compound; symmetry; method; bulk modulus [GPa]
Al₆Ga₂Pt; Immm, #71; DFT-r2SCAN; 92